Calculated properties

formula	case	method	remark	result
clean (111) surface of rhodium	Cl atom (bonded to Si, and to Rh of the surface; one of 4 alike) of intact adsorbed Si2Cl6, coverage 1.01 per nm²	RPBE ΔSCF on r2SCAN+rVV10 geometries	its lab check passed, but had no case like this; at best metastable, as a reacted form is lower	BE(Cl 2p3/2) relative to the Fermi edge with single-line experimental calibration 200.06 eV
H-terminated Si(110) (one H per top-layer Si atom)	Cl atom (in Cl2HMoO2; bonded to Mo; one of 2 alike) of reacted MoO2Cl2 (turned into Cl2HMoO2 (with H from the slab, on Si)), coverage 0.80 per nm²	r2SCAN ΔSCF on r2SCAN+rVV10 geometries	its lab check passed, but had no case like this; other products may be lower; less sure, as electrons probably drifted into a level that the hole pulls down; a charge-transfer final state, so the main line may lie higher	Cl 2p3/2 XPS binding energy referred to the vacuum level of the surface before adsorption and calibrated to a single measured peak 203.22 eV
SiO2(101) (α-cristobalite, single SiOH: 4.9 nm⁻²)	Cl atom (in Cl3H3HfO4Ta; bonded to Hf; accepting an H bond from O; one of 3 alike) of the adsorbed product of the step Ta-O-H* + HfCl4 → Ta-O-HfCl3* + HCl (earlier: TaCl5 binds at O-H and loses Cl as HCl, then H2O replaces the grafted group's Cl with OH, releasing HCl (four times)), coverage 0.61 per nm²	r2SCAN ΔSCF on r2SCAN+rVV10 geometries	its lab check passed, but had no case like this; the product may have lower forms	Cl 2p3/2 XPS binding energy referred to the vacuum level of the surface before adsorption and calibrated to a single measured peak 204.47 eV
Ru(0001), with a quarter layer of O in hcp hollows (2×2)	Cl atom (bonded to 3 Ru of the surface) of the adsorbed product of the step MoO2Cl2 → MoO2Cl* + Cl*, coverage 0.99 per nm²	PBEsol ΔSCF on r2SCAN+rVV10 geometries	its lab check passed, but had no case like this; the product may have lower forms	BE(Cl 2p3/2) relative to the Fermi edge with single-line experimental calibration 198.71 eV
hydroxylated monoclinic HfO2(-111), with 2.3 terminal OH and 2.3 bridging OH per nm²	Cl atom (bonded to Hf of the surface; accepting an H bond from O) of reacted Si(nPr)Cl3 (split into C3H7Cl2Si (on Hf and O) and Cl (on Hf)), coverage 0.76 per nm²	PBEsol ΔSCF on r2SCAN+rVV10 geometries	its lab check passed, but had no case like this; other products may be lower	Cl 2p3/2 XPS binding energy referred to the vacuum level of the surface before adsorption and calibrated to a single measured peak 202.91 eV
bare, unpassivated NiSi(010) (space group No. 62, Pnma setting, b shortest)	Cl atom (in AlCl2; bonded to Al, and to Ni of the surface) of reacted AlMeCl2 (split into AlCl2 (on Ni and Si) and CH3 (on Si)), coverage 0.89 per nm²	PBEsol ΔSCF on r2SCAN+rVV10 geometries	its lab check passed, but had no case like this; the thin slab distorts; the surface is metastable, as it has a lower form; other products may be lower	BE(Cl 2p3/2) relative to the Fermi edge with single-line experimental calibration 198.60 eV
Ir(111)-(2×2) with 0.25 ML of O in fcc sites	Cl atom (bonded to Ta; Cl-Ta 2.28 Å; one of 2 alike) of intact adsorbed TaCl5, coverage 0.98 per nm²	r2SCAN ΔSCF on r2SCAN+rVV10 geometries	its lab check passed, but had no case like this; at best metastable, as a reacted form is lower; a bond of the surface opens	BE(Cl 2p3/2) relative to the Fermi edge with single-line experimental calibration 198.18 eV
clean α-Al2O3(0001)	Cl atom (bonded to Si; one of 2 alike) of intact adsorbed SiHCl3, coverage 0.73 per nm²	PBEsol ΔSCF on r2SCAN+rVV10 geometries	its lab check passed, but had no case like this; at best metastable, as a reacted form is lower; a bond of the surface opens	Cl 2p3/2 XPS binding energy referred to the vacuum level of the surface before adsorption and calibrated to a single measured peak 205.06 eV